amorphous In-Zn mixed oxide with a molar In-to-Zn ratio of 1:3, metal with the most spin at interstitial H (charge 0; with a neutral H atom or a hole on O)
functional: LAK on r2SCAN geometries
remark: a learned potential made the glass; the isotropic part lacks core polarization; such forms are almost never the stable ones; some sites aren't minima in HSE06; most sites ionize in HSE06
isotropic ⁶⁷Zn hyperfine coupling (mean over 11 sites where that is Zn): -33.0 MHz
isotropic ⁶⁷Zn hyperfine coupling (lowest of 11 sites where that is Zn): -60.0 MHz
isotropic ⁶⁷Zn hyperfine coupling (highest of 11 sites where that is Zn): 32.0 MHz
scatter (1σ) of the isotropic ⁶⁷Zn hyperfine coupling (over 11 sites where that is Zn): 26 MHz

reactant complex of the gas-phase ligand exchange Rh(acac)3 + AlH3 → RhH(acac)2 + AlH2(acac), singlet; acac: acetylacetonate
functional: r2SCAN-D4//ωB97X-D3(BJ)
remark: not checked against measurements
ΔH(298 K) relative to separated reactants: -92.5 kJ mol⁻¹

amorphous In-Zn mixed oxide with a molar In-to-Zn ratio of 1:2, O atom (bonded to 1 In and 3 Zn; 3.57 Å from the defect) at interstitial H (charge -1; as H on metal; nearest metals In at 1.9 Å, In at 1.9 Å, In at 3.1 Å, Zn at 3.1 Å and Zn at 3.2 Å)
functional: LAK on r2SCAN geometries
remark: such values missed their lab check; a learned potential made the glass; usually not the lowest form at this charge
¹⁷O C_Q: -2.93 MHz

amorphous In-Ga-Zn-O (In:Ga:Zn = 4:2:3), Zn atom (bonded to 5 O; 3.88 Å from the defect) at interstitial H (charge -1; as H on metal; nearest metals In at 1.7 Å, In at 2.1 Å, Zn at 2.9 Å, Ga at 3.0 Å and In at 3.1 Å)
functional: r2SCAN
remark: not checked against measurements; a learned potential made the glass; usually not the lowest form at this charge; without the cell's charged background, about 0.2 eV higher per unit of positive charge; with the core hole its sign may differ
Zn 1s binding energy shift in the initial-state approximation, relative to the Zn mean in the pristine film: -0.32 eV
initial-state contribution to the Zn 1s binding energy shift, referenced to the same atom with no defect present: -0.19 eV

wurtzite AlN (P63mc), interstitial H next to interstitial N, charge -1, spin 1/2, about Cs symmetry, nucleus: Al with 5 N at 1.93 to 2.00 Å, 1.93 Å from the atom with the most spin
functional: PBEsol on HSE06 geometries
remark: this charge is never the stable one
quadrupole coupling constant CQ(²⁷Al): -3.94 MHz
atomic spin population (Voronoi partitioning): 0.016 electrons

BaPdSn₃ (I4mm), structure optimized with r2SCAN
functional: r2SCAN + SOC + Boltzmann transport with a constant mean free path
remark: not checked against measurements
transverse ordinary magnetoresistance Δρ/ρ0 (three-axis mean, B × mean free path = 100 T·nm): 2.0 %
transverse ordinary magnetoresistance Δρ/ρ0 (three-axis mean, B × mean free path = 1000 T·nm): 51 %
longitudinal orbital magnetoresistance Δρ/ρ at Bℓ = 100 T nm, averaged over three axes: 1.2 %
longitudinal orbital magnetoresistance Δρ/ρ at Bℓ = 1000 T nm, averaged over three axes: 20 %

zinc-blende GaAs (F-43m), Cu on Ga's site, charge -2, no free-carrier scattering, 1e20 defects/cm³
functional: PBEsol (partly with r2SCAN force constants) + T-matrix and Boltzmann transport
remark: the same calculation in r2SCAN missed its lab check on dopants that give free carriers; the defect's scattering is probably a little low; the change in the bonds probably reaches beyond the atoms calculated
κ_lat at 300 K with boundary scattering (L = 20 nm): 5.49 W/m-K
κ_lat at 300 K with boundary scattering (L = 100 nm): 11.6 W/m-K
κ_lat at 300 K with boundary scattering (L = 1000 nm): 21.4 W/m-K

aqueous-phase reaction between Si(CH₃)(OSiH₃)₃ and H₃PO₄ giving Si(OSiH₃)₃(OP(O)(OH)₂) and CH₄, 1 mol dm⁻³ in pure water, undissociated forms, no explicit solvent
functional: ωB97M-V/C-PCM//B3LYP-D4
remark: checked against only a few measurements
G(products) − G(reactants) at 25 °C: -92.3 kJ mol⁻¹